{"formula": "bare, unpassivated (1-102) surface of the α polymorph of Al2O3", "case": "surface Al atom (bonded to 5 O, and to Cl of the adsorbate; 0.2 Å below the adsorbate-free surface's top heavy atom; one of 2 alike) beside intact adsorbed HfCl4, coverage 0.82 × 10¹⁴ cm⁻²", "xc": "HSE06 ΔSCF on r2SCAN+rVV10 geometries", "remark": "its lab check passed, but had no case like this; its calibration, in a metal, may not carry over", "core-level Al 2p3/2 binding energy (from the vacuum level of the adsorbate-free surface, calibrated to one measured line) [eV]": 79.14}
{"formula": "adsorbate-free Al (111) facet", "case": "surface Al atom (bonded to 9 Al, and to C of the adsorbate; 0.1 Å above the adsorbate-free surface's top heavy atom; one of 2 alike) beside the adsorbed product of the step W(CO)5* → W(CO)4* + CO* (earlier: W(CO)6 dissociates at its bond to CO), coverage 0.91 × 10¹⁴ cm⁻²", "xc": "r2SCAN ΔSCF on r2SCAN+rVV10 geometries", "remark": "its lab check passed, but had no case like this; the product may have lower forms", "core-level Al 2p3/2 binding energy (from the Fermi level, calibrated to one measured line) [eV]": 72.87, "core-level Al 2p3/2 binding-energy shift (relative to the substrate's own line) [eV]": 0.21, "initial-state part of the Al 2p3/2 shift (relative to the substrate's own line) [eV]": 0.12, "final-state (screening) part of the Al 2p3/2 shift (relative to the substrate's own line) [eV]": 0.09}
{"formula": "clean (10-10) surface of AlN", "case": "surface Al atom (bonded to 3 N, and to N of the adsorbate; level with the adsorbate-free surface's top heavy atom) beside intact adsorbed Hf(NEtMe)4, coverage 0.59 × 10¹⁴ cm⁻²", "xc": "HSE06 ΔSCF on r2SCAN+rVV10 geometries", "remark": "its lab check passed, but had no case like this; partly dissociated, with a bond stretched by over 18%; its calibration, in a metal, may not carry over; at best metastable, as a reacted form is lower", "core-level Al 2p3/2 binding energy (from the vacuum level of the adsorbate-free surface, calibrated to one measured line) [eV]": 77.93}